Simulation summary

We ran harmonic transition-state theory on rev-vdW-DF2 on the conversion of adsorbed CHC and adsorbed oxygen into adsorbed C2 and adsorbed OH on Rh(100) (remark: this method missed its lab check on barriers) and found that its base-10 logarithm of the per-site forward rate constant in s⁻¹ at 200 °C and unit coverages is 0.7, its base-10 logarithm of the per-site forward rate constant in s⁻¹ at 300 °C and unit coverages is 2.8, its base-10 logarithm of the per-site forward rate constant in s⁻¹ at 400 °C and unit coverages is 4.2 and its log10 kb (s⁻¹ per site, unit coverages) at 300 °C is 9.8.

When the reaction of adsorbed H2O with adsorbed oxygen to form 2 adsorbed OH on Ru(10-15) carrying 8.9 preadsorbed O atoms per nm² (in-plane cell area 1.35 nm²) is calculated with harmonic transition-state theory on optB88-vdW//rev-vdW-DF2 (remark: the same calculation in rev-vdW-DF2 missed its lab check on clean surfaces' barriers; the layer rearranges into a higher form than its reference, and a lower one may exist; the search may have missed a lower arrangement of the layer), the base-10 logarithm of the per-site forward rate constant in s⁻¹ at 200 °C and unit coverages is 9.3, the base-10 logarithm of the per-site forward rate constant in s⁻¹ at 300 °C and unit coverages is 9.9, the base-10 logarithm of the per-site forward rate constant in s⁻¹ at 400 °C and unit coverages is 10.3 and the log10 kb (s⁻¹ per site, unit coverages) at 300 °C is 8.8.

We ran harmonic transition-state theory on r²SCAN+rVV10//rev-vdW-DF2 on the reaction SiH3N(CH3)2* → N(CH3)2* + SiH3* on Si-terminated tetragonal MoSi2(112) precovered with 3.6 (Cp) per nm² (1.65 nm² cell) (remark: the same calculation in rev-vdW-DF2 missed its lab check on clean surfaces' barriers; the layer rearranges into a higher form than its reference, and a lower one may exist; the search may have missed a lower arrangement of the layer; may be too fast, as any rise to the separated fragments isn't counted) and found that its log10(kf/s⁻¹) at 200 °C is -5.1, its log10(kf/s⁻¹) at 300 °C is -2.4, its log10(kf/s⁻¹) at 400 °C is -0.6 and its log10(sr) at 300 °C, with sr the reactive sticking coefficient without blocking by the layer is -15.5.

When the surface step H2* + F* → HF* + H* on an Ir(211) slab carrying 14.6 preadsorbed F atoms per nm² (in-plane cell area 1.09 nm²) is calculated with harmonic transition-state theory on RPBE//rev-vdW-DF2 (remark: the layer rearranges into a higher form than its reference, and a lower one may exist; the layer has a lower arrangement that the search missed; a lower minimum lies just before the saddle), the base-10 logarithm of the per-site forward rate constant in s⁻¹ at 200 °C and unit coverages is 5.9, the base-10 logarithm of the per-site forward rate constant in s⁻¹ at 300 °C and unit coverages is 6.4 and the base-10 logarithm of the per-site forward rate constant in s⁻¹ at 400 °C and unit coverages is 6.8.

We ran harmonic transition-state theory on rev-vdW-DF2 on H abstraction from CH3CH(CH3)OH* forming CH3CH(CH3)O* and H* on Mo(110) functionalized with 2.3 acac per nm² (1.75 nm² cell, acac: acetylacetonate) (remark: this method missed its lab check on clean surfaces' barriers; the layer has a lower arrangement that the search missed; may be too fast, as any rise to the separated fragments isn't counted) and found that its log10(kf/s⁻¹) at 200 °C is 12.7, its log10(kf/s⁻¹) at 300 °C is 12.8 and its log10(kf/s⁻¹) at 400 °C is 12.8.

When the reaction Ti(N(CH3)2)3(Cp)* → Ti(cyclo[CCHCHCHCH])(N(CH3)2)3* + H* on Si-terminated C54-TiSi2(111) precovered with 8.8 Si per nm² (in-plane cell area 1.82 nm²) is calculated with harmonic transition-state theory on r²SCAN+rVV10//rev-vdW-DF2 (remark: the same calculation in rev-vdW-DF2 missed its lab check on clean surfaces' barriers; the search may have missed a lower arrangement of the layer; the barrier may be too low, as DFT didn't follow the whole path; may be too fast, as any rise to the separated fragments isn't counted), the log10(kf/s⁻¹) at 200 °C is 2.1, the log10(kf/s⁻¹) at 300 °C is 4.0, the log10(kf/s⁻¹) at 400 °C is 5.3 and the log10 of the reactive sticking coefficient at 300 °C is -3.2.

When the reaction Rh(CH2CHCH2)(CO)2* → Rh(CH2CCH2)(CO)2* + H* on Si-terminated MnP-type RhSi(011) (axes b < a < c) precovered with 3.8 CH2CHCH2 per nm² (1.58 nm² cell) is calculated with harmonic transition-state theory on r²SCAN+rVV10//rev-vdW-DF2 (remark: the same calculation in rev-vdW-DF2 missed its lab check on clean surfaces' barriers; the layer has a lower arrangement that the search missed; the surface itself rearranges; the barrier may be too low, as DFT didn't follow the whole path; may be too fast, as any rise to the separated fragments isn't counted), the log10(kf/s⁻¹) at 200 °C is -2.0, the log10(kf/s⁻¹) at 300 °C is 0.8 and the log10(kf/s⁻¹) at 400 °C is 2.8.

We ran harmonic transition-state theory on rev-vdW-DF2 on HfH(NH2)Cl2(a) → HfHCl2(a) + NH2(a), HfN(100), Hf/N termination (remark: this method missed its lab check on barriers) and found that its log10(kf/s⁻¹) at 200 °C is -3.7, its log10(kf/s⁻¹) at 300 °C is -0.8, its log10(kf/s⁻¹) at 400 °C is 1.3 and its log10 kb (s⁻¹ per site, unit coverages) at 300 °C is 10.0.

We ran harmonic transition-state theory on optB88-vdW//rev-vdW-DF2 on the reaction Ni(Me-amd)* + H* → Ni* + HMe-amd* on Al-terminated Ni2Al3(10-11) (HMe-amd: N,N'-dimethylacetamidine, Me-amd: N,N'-dimethylacetamidinate) (remark: the same calculation in rev-vdW-DF2 missed its lab check on barriers) and found that its base-10 logarithm of the per-site forward rate constant in s⁻¹ at 200 °C and unit coverages is -5.7, its base-10 logarithm of the per-site forward rate constant in s⁻¹ at 300 °C and unit coverages is -2.6, its base-10 logarithm of the per-site forward rate constant in s⁻¹ at 400 °C and unit coverages is -0.5 and its log10 kb (s⁻¹ per site, unit coverages) at 300 °C is 3.0.

We ran harmonic transition-state theory on rev-vdW-DF2 on the elementary step SiH3N(CH3)2* → SiH2N(CH3)2* + H* on CoSi2(111) (Si termination) with CO pre-adsorbed at 3.6 per nm² (in-plane cell area 1.12 nm²) (remark: this method missed its lab check on clean surfaces' barriers; may be too fast, as any rise to the separated fragments isn't counted) and found that its log10(kf/s⁻¹) at 200 °C is 5.8, its log10(kf/s⁻¹) at 300 °C is 6.9 and its log10(kf/s⁻¹) at 400 °C is 7.6.

We ran harmonic transition-state theory on rev-vdW-DF2 on the reaction AlCpI* → AlI* + (Cp)* on Al/Cu-terminated θ-CuAl2(101) (remark: this method missed its lab check on barriers) and found that its log10(kf/s⁻¹) at 200 °C is 9.7, its log10(kf/s⁻¹) at 300 °C is 10.2, its log10(kf/s⁻¹) at 400 °C is 10.5 and its log10 kb (s⁻¹ per site, unit coverages) at 300 °C is 10.2.

When the reaction CH3CHCH2* → CH2CHCH2* + H* on Si-terminated IrSi(011) (axes b < a < c) precovered with 15.3 Si per nm² (1.57 nm² cell) is calculated with harmonic transition-state theory on r²SCAN+rVV10//rev-vdW-DF2 (remark: the same calculation in rev-vdW-DF2 missed its lab check on clean surfaces' barriers; the surface itself rearranges; the barrier may be too high, as the path starts above the reactants' lowest state; the layer is metastable), the log10(kf/s⁻¹) at 200 °C is -3.6, the log10(kf/s⁻¹) at 300 °C is -0.6 and the log10(kf/s⁻¹) at 400 °C is 1.5.

We ran harmonic transition-state theory on rev-vdW-DF2 on Al(CH3)3* → Al(CH3)2* + CH3* over NiAl(110) terminated by Al and Ni, PF3 precoverage 3.2 nm⁻² (in-plane cell area 0.94 nm²) (remark: this method missed its lab check on clean surfaces' barriers; it may split as it lands) and found that its log10(kf/s⁻¹) at 200 °C is 11.8, its log10(kf/s⁻¹) at 300 °C is 11.9 and its log10(kf/s⁻¹) at 400 °C is 12.0.

When the reaction ScI3* + SiCl3* → ScI2* + SiCl3I* on Sc/Si-terminated ScSi(010) (axes c < a < b) is calculated with harmonic transition-state theory on RPBE//rev-vdW-DF2 (remark: close to its periodic image, so may depend on the cell's size; only an estimate, as no saddle converged; a reactant or product has no intact minimum; further bonds break past the saddle), the base-10 logarithm of the per-site forward rate constant in s⁻¹ at 200 °C and unit coverages is 0.7, the base-10 logarithm of the per-site forward rate constant in s⁻¹ at 300 °C and unit coverages is 2.8 and the base-10 logarithm of the per-site forward rate constant in s⁻¹ at 400 °C and unit coverages is 4.2.

When the dissociation of adsorbed SiH3Cl into adsorbed SiH2Cl and H on the O-covered, Si-terminated Mo3Si(110) surface (17.0 O nm⁻²) (in-plane cell area 1.35 nm²) is calculated with harmonic transition-state theory on r²SCAN+rVV10//rev-vdW-DF2 (remark: the same calculation in rev-vdW-DF2 missed its lab check on clean surfaces' barriers; the surface itself rearranges; the layer rearranges into a lower form than its reference; it may split as it lands; the layer has a lower arrangement that the search missed; counts from the reactant's rearranged layer; the top may be too high, as its layer is in a higher form than the reactant's; the search may have missed a lower arrangement of the layer; may include a further rebuilding of the surface; only an estimate, as no saddle converged), the log10(kf/s⁻¹) at 200 °C is -38.0, the log10(kf/s⁻¹) at 300 °C is -29.4 and the log10(kf/s⁻¹) at 400 °C is -23.4.

We ran harmonic transition-state theory on RPBE//rev-vdW-DF2 on the reaction CH3I* → CH3* + I* on Al-terminated D023-ZrAl3(110) and found that its log10(kf/s⁻¹) at 200 °C is 6.9, its log10(kf/s⁻¹) at 300 °C is 7.9, its log10(kf/s⁻¹) at 400 °C is 8.5, its log10 kb (s⁻¹ per site, unit coverages) at 300 °C is -8.0 and its log10 of the reactive sticking coefficient at 300 °C is -6.8.